Formula  Symmetry  System  Functional  Remark  Result
Ba6Mg2In  Fmmm  neutral Ba vacancy (next to 9 Ba, 1 In and 3 Mg), 27-atom cell  LDA  -  electronic DOS in a window of about ±0.4 eV centered on the Fermi energy 0.957 states/eV per atom
Hf2Au8Zn intermetallic  Immm  -  mBEEF  -  electronic DOS in a window of about ±0.4 eV centered on the Fermi energy 0.303 states/eV per atom
YZnIn2 intermetallic  P4/mmm  -  r2SCAN  -  electronic DOS in a window of about ±0.4 eV centered on the Fermi energy 0.337 states/eV per atom
TaCo2Al  Fm-3m  Cd substituting for Al, 1 in 8  r2SCAN  -  electronic DOS in a window of about ±0.4 eV centered on the Fermi energy 0.255 states/eV per atom; total spin magnetic moment of the cell 15 μ_B; maximum local spin moment 1.125 μ_B
Ti2Cu3Al intermetallic  P63/mmc  -  rVV10  -  electronic DOS in a window of about ±0.4 eV centered on the Fermi energy 0.896 states/eV per atom; spin polarization around the Fermi energy 19.51 %; maximum local spin moment 0.880 μ_B
Au4Ag3Bi intermetallic  Pmma  neutral Au-on-Ag antisite (Au_Ag) (site 3 of 3), supercell of 32 atoms  AM05  doubtful  electronic DOS in a window of about ±0.4 eV centered on the Fermi energy 0.269 states/eV per atom
scandium rhodium nickel boride (ScRhNi2B)  P4/mmm  neutral vacant B site (Vac_B), supercell of 30 atoms  r²SCAN+rVV10  -  electronic DOS in a window of about ±0.4 eV centered on the Fermi energy 0.485 states/eV per atom
ScMnPt2  P4/mmm  neutral Sc vacancy, 32-atom cell  r2SCAN  -  electronic DOS in a window of about ±0.4 eV centered on the Fermi energy 0.296 states/eV per atom; spin polarization around the Fermi energy -56.85 %; total spin magnetic moment of the cell 33.9 μ_B; maximum local spin moment 4.162 μ_B
yttrium scandium antimonide (YScSb2)  R-3m  -  optB88-vdW  -  electronic DOS in a window of about ±0.4 eV centered on the Fermi energy 0.175 states/eV per atom
Ti3Mo13  Amm2  V substituting for Mo (site 6 of 7), 1 in 26  r2SCAN  -  electronic DOS in a window of about ±0.4 eV centered on the Fermi energy 0.639 states/eV per atom
strontium magnesium rhodium arsenide (Sr2MgRh4As3)  C222  -  LDA  -  electronic DOS in a window of about ±0.4 eV centered on the Fermi energy 0.560 states/eV per atom
PdAg15 intermetallic  P-6m2  neutral interstitial Pd (Pd_i), supercell of 32 atoms  rMS-RPBEl  -  electronic DOS in a window of about ±0.4 eV centered on the Fermi energy 0.298 states/eV per atom
zirconium molybdenum nitride (Zr2MoN3)  C2/m  -  r2SCAN  -  electronic DOS in a window of about ±0.4 eV centered on the Fermi energy 0.304 states/eV per atom
CaRu2BGe2  P4/mmm  Fe substituting for Ru, 1 in 8  r2SCAN  -  electronic DOS in a window of about ±0.4 eV centered on the Fermi energy 0.363 states/eV per atom
ZnGeH6  R-3  Li incorporated on the Zn sublattice (Li_Zn), 1/4 substitution  PBEsol+SOC  -  electronic DOS in a window of about ±0.4 eV centered on the Fermi energy 0.117 states/eV per atom
Ta2Co6B  Fm-3m  N substituting for B, 1 in 4  TM  -  electronic DOS in a window of about ±0.4 eV centered on the Fermi energy 0.569 states/eV per atom; spin polarization around the Fermi energy -10.28 %; total spin magnetic moment of the cell 1.73 μ_B; maximum local spin moment 0.126 μ_B